First-principles data

Within HSE06 (partly with r²SCAN force constants) + T-matrix and Boltzmann transport, a Mg-on-C substitution (Mg_C) in 4H-SiC in P6₃mc, No. 186 (4H, [Mg_C(k)] = 1×10²⁰ cm⁻³, q = +4, Mg atom relaxed off-site, akin to an interstitial–vacancy complex, electron–phonon scattering not included) (remark: the same calculation in r2SCAN missed its lab check on dopants that give free carriers; the defect's scattering is probably a little low; from a small supercell, whose images affect the defect strongly; rough, as an atom is too loosely held to be harmonic) is found to have a mean phonon-defect scattering rate from the force-constant change alone (2 THz) of 2.0 ns⁻¹, a mean phonon-defect scattering rate from the force-constant change alone (3 THz) of 160 ns⁻¹, a mean phonon-defect scattering rate from the force-constant change alone (4 THz) of 14 ns⁻¹, a mean phonon-defect scattering rate from the force-constant change alone (6 THz) of 130 ns⁻¹, a mean phonon-defect scattering rate from the force-constant change alone (8 THz) of 190 ns⁻¹ and a mean phonon-defect scattering rate from the force-constant change alone (12 THz) of 220 ns⁻¹. Within ωB97M-V/C-PCM//B3LYP-D4, the aqueous-phase attack of the H₂F₃⁻ ion that cleaves the Si–N bond of Si(OH)₃-NH₂ (a cluster representing silicon nitride) (microsolvated by 3 extra waters, 1 mol/L etchant, associative route) (remark: this method missed its lab check) is found to have a Gibbs energy of the reactant complex relative to the separated reactants (25 °C) of 0.3 kJ/mol, a Gibbs energy of the first transition state relative to the separated reactants (Si-F forms and H transfer, 25 °C) of 22.2 kJ/mol, a Gibbs energy of the intermediate relative to the separated reactants (adduct, 25 °C) of -35.4 kJ/mol, a Gibbs energy of the second transition state relative to the separated reactants (Si-N breaks, 25 °C) of -27.3 kJ/mol and a Gibbs energy of the product complex relative to the separated reactants (25 °C) of -70.7 kJ/mol. Within r²SCAN with a full core hole, an O atom (neighbours Ga at 1.83 Å (which has 3 O), Zn at 2.04 Å (4 O), Zn at 2.12 Å (4 O), Zn at 2.21 Å (3 O); 2.49 Å from the defect) at an O vacancy (charge 0; the missing O was bonded to 1 Ga and 3 Zn; nearest metals Zn at 1.4 Å, Zn at 1.6 Å, Zn at 2.0 Å, Ga at 2.5 Å and Zn at 2.9 Å) in amorphous oxide with a metal composition of In:Ga:Zn = 1:3:6 (broadening width 1 eV, energies corrected to reproduce the experimental peak in ZnO) (remark: such values missed their lab check; a learned potential made the glass) is found to have an onset of the O K-edge absorption (where the cross-section reaches 0.25 Mb) of 531.40 eV, a centroid of the O K-edge absorption (over 528 to 548 eV) of 538.44 eV, a peak energy of the O K-edge absorption (1st of 4 peaks) of 533.6 eV, a peak energy of the O K-edge absorption (2nd of 4 peaks) of 537.1 eV, a peak energy of the O K-edge absorption (3rd of 4 peaks) of 539.7 eV and a peak energy of the O K-edge absorption (4th of 4 peaks) of 545.5 eV. Within harmonic transition-state theory on RPBE//rev-vdW-DF2, Zn(C₂H₅)₂F(a) + MoF₅(a) → Mo(C₂H₅)F₅(a) + Zn(C₂H₅)F(a) on a Mo(110) surface (remark: a bond is so stretched that an adsorbate may be little more than its pieces; the barrier may be far too high, as the path may not begin at the reactant's lowest pose; only an estimate, as no saddle converged; a reactant or product has no intact minimum) is found to have a log10 of the forward rate constant in s⁻¹ (200 °C, per site at unit coverages) of -0.1, a log10 of the forward rate constant in s⁻¹ (300 °C, per site at unit coverages) of 2.1 and a log10 of the forward rate constant in s⁻¹ (400 °C, per site at unit coverages) of 3.7. Within DFT-LDA, antipolar orthorhombic (Pbca) ZrO₂ doped with 3.12 cat.% Ba, charge-compensated by oxygen vacancies on 1.56% of the O sites (epitaxially strained to the (001) plane of the polar phase at -1% biaxial strain, in its own lowest-energy orientation, single Zr₃₁BaO₆₃ SQS) (remark: not checked against measurements) is found to have an energy relative to the polar Pca21 film of -17.4 meV per formula unit. Within r²SCAN-D4//PBE0-D3(BJ), the gas-phase reaction Ta(OMe)5 + H2O → Ta(OH)(OMe)4 + MeOH (remark: not checked against measurements; the saddle lies below the separated products; the reactants first form a complex; the barrier from the reactants' complex may be much higher) is found to have an activation enthalpy at 298 K (one step, from separated reactants) of -29.8 kJ/mol. the decomposition CH₃O* → HCHO* + H* over Si-terminated PtSi(011), indexed with b < a < c was studied in RPBE//rev-vdW-DF2 (remark: not checked against measurements), where its reaction energy (each species adsorbed separately) equals 0.17 eV. Within HSE06 hybrid DFT, Sb on Sn's site in free-standing monolayer 1T-SnS2 (remark: such sites, shapes and spins missed their lab check) is found to have a net spin moment (charge -1) of 0.0 μB, a distance from the Sb atom to its nearest neighbour, S (charge -1) of 2.71 Å and a Bader charge of the Sb atom (charge -1) of 1.37 e. the 180° domain wall on (21-30) in wurtzite AlP (an IDB* with a kink every 2½ cells, whose step moves those kinks, at +3% biaxial strain across the polar axis) was studied in r²SCAN+rVV10 (remark: this method missed its lab check), where its expansion across the wall equals 7 pm. Within rev-vdW-DF2//r²SCAN+rVV10, the reaction HfCl4 → HfCl3* + Cl* at a full inhibitor layer of acetylacetone (enol) (bound by Hacac → C5H7O2* + ½ H2; 2.7 per nm²) on bare Cu(111) (1.48 nm² cell) (remark: not checked against measurements; the inhibitors move aside, over an unknown barrier) is found to have a transition-state energy (relative to the separated reactants) of -1.52 eV, an activation barrier (from the adsorbed state) of 0.21 eV, a shift of the transition-state energy by the inhibitor (inhibited less uninhibited surface, each at its best site) of -0.88 eV and a reaction energy (from the separated reactants to the adsorbed products) of -2.27 eV. Within ωB97M-V//r²SCAN+rVV10, (3-dimethylaminopropyl)dimethylindium adsorbed on bare β-Ga2O3(010) (coverage 0.73 per nm², reacted: split into InC6H15N (on Ga and O) and CH3 (on Ga), 1 In-C bond opened) (remark: not checked against measurements; the surface is metastable, as it has a lower form; other products may be lower) is found to have a reactive adsorption energy from the gas (negative if exothermic) of -3.63 eV. Within r²SCAN+rVV10, Pca2_1 Hf₀.₅Zr₀.₅O₂:Si with 3.12% Si on the cation sublattice and 1.56% uncompensated O vacancies on the O sublattice (no applied stress, one SQS realization with cell contents Zr₁₆Hf₁₅SiO₆₃) is found to have an effective coordination number of Si of 2.9, a mean bond length of Si of 1.778 Å, an effective coordination number of Hf of 6.7, a mean bond length of Hf of 2.127 Å, an effective coordination number of Zr of 6.7 and a mean bond length of Zr of 2.144 Å. Within r²SCAN on HSE06 geometries, a C-on-Al substitution (C_Al) in alpha-Al₂O₃ (charge 0, spin 1/2, about C3 symmetry, nucleus: Al with 6 O at 1.86 to 1.96 Å, 5.72 Å from the atom with the most spin, mean of 3 alike) (remark: the isotropic part lacks core polarization) is found to have an isotropic ²⁷Al hyperfine coupling a of 2.36 MHz and an axial ²⁷Al hyperfine coupling b (A∥ = a + 2b) of 0.22 MHz. Within PBE0-D3(BJ)//ωB97X-D3(BJ), the gas-phase DEA pathway from PO₂(OH) to the fragment anion OH⁻ and its neutral counterpart PO₂ (remark: not checked against measurements) is found to have a thermochemical threshold energy at 0 K of 2.84 eV. the gas-phase DEA reaction CrO₂H₂ + e⁻ → CrO₂H⁻ + H was studied in CCSD(T)//ωB97X-D3(BJ) (remark: not checked against measurements; some of this molecule's thresholds have a large triples correction), where its thermochemical threshold energy at 0 K equals -0.49 eV. Within rev-vdW-DF2, Ni(iPr-amd) adsorbed on Si-terminated NiSi2(111) (iPr-amd: N,N'-diisopropylacetamidinate) (remark: this method missed its lab check) is found to have a formation energy (against Ni(s), CH4(g), NH3(g) and H2(g)) of 4.59 eV.